Calculated properties

elementary step CH₃C(CH₂)CH₃* + * → CH₃C(CH₂)CH₂* + H* on Ru(0001)
functional: r2SCAN+rVV10//rev-vdW-DF2
remark: not checked against measurements
reaction energy E_rxn, non-interacting separate adsorbates: -0.55 eV

reaction MoCp(CO)2(NO)* + O* → Mo(cyclo[CCHCHCHCH])(CO)2(NO)* + OH* on Mo(110)
functional: r2SCAN+rVV10//rev-vdW-DF2
remark: this method puts whole depositions too far uphill; a ligand is bound by another atom than usual
reaction energy E_rxn, non-interacting separate adsorbates: 0.81 eV